Simulation summary

r2SCAN+D3(BJ) predicts that tetragonal Al$_{4}$Au$_{3}$Ca$_{2}$Mg (P-4m2) has a DOS within ~0.4 eV of E$_{F}$ of 0.463 states/eV per atom.